Computed values

OH-covered amorphous SiO$_2$ (4.1 nm⁻²), etch step (*O)2SiF(OH) + H2O(g) → (*O)SiF(OH)2 + *OH (H2O breaking the Si-O back bond), Si site, starting bonds (Å): F 1.59, O 1.59, O 1.61, O 1.63, cell 1.45 nm² / r²SCAN+rVV10 (remark: this method missed its lab check on barriers; one patch of a glass that a learned potential made; one site of one small amorphous model; the reference surface relaxed to a lower form; the surface is metastable, as it has a lower form) / activation energy from the adsorbed state 1.42 eV / transition-state energy relative to the separated reactants 0.60 eV / E$_a$,rev 0.76 eV
Si(001)-(2×1), bare except at the reaction site, reaction GeH3* → GeH2* + H* (decomposition of an adsorbed fragment; the group's H moves to a surface Si atom that is three or more bonds from its site, and its Ge atom bonds to a surface Si atom that is two bonds from its site) at the two atoms of one dimer (Si-GeH3 and Si-H), 2.36 nm² supercell / RPBE//r²SCAN+rVV10 (remark: r2SCAN+rVV10 missed its lab check on barriers; a lower path may exist; its electronic state is in doubt; the path was followed in a higher electronic state) / activation energy E$_a$ 0.91 eV / reverse reaction barrier 1.35 eV